DFT results

Formula & Symmetry & Method & Result \\
\hline
CaZrGe2O7 & C2 & DFT-HSE06 & theoretical least direct gap 6.00 eV; theoretical band gap with spin-orbit coupling 6.00 eV \\
Bi$_2$NiMnO$_6$ & No. 14 & r²SCAN+rVV10 & shear modulus 69 GPa; Young's modulus 184 GPa \\
CoAs2O6 & P-31m & Boltzmann equation in the hybrid HSE06 & share of the lattice thermal conductivity that is tunnelling between modes at 300 K by the Boltzmann equation in HSE06 1.00 %; mean width of the phonons, as a share of their frequency, in HSE06 at 300 K 0.9 % \\
La2SeCl2 & R-3m & r²SCAN+D4 & net magnetic moment 0.00 μB per atom \\